{"compound": "HfS2 (P-3m1) with 5.56% of the S sites occupied by As (1.7×10²¹ cm⁻³)", "system": "bulk layered structure, periodically repeated neutral impurities, r2SCAN+rVV10 lattice of the pure host, spin-orbit coupling not included", "method": "HSE06 on r2SCAN+rVV10 geometries", "remark": "not checked against measurements; the valence band edge is ill-defined", "mean energy of the majority-spin As p level in the valence band (above the valence band edge) [eV]": -0.54, "bottom of the majority-spin As p level in the valence band (above the valence band edge) [eV]": -0.57, "top of the majority-spin As p level in the valence band (above the valence band edge) [eV]": -0.53, "filling of the majority-spin As p level in the valence band [%]": 100, "share on As of the majority-spin As p level in the valence band [%]": 30}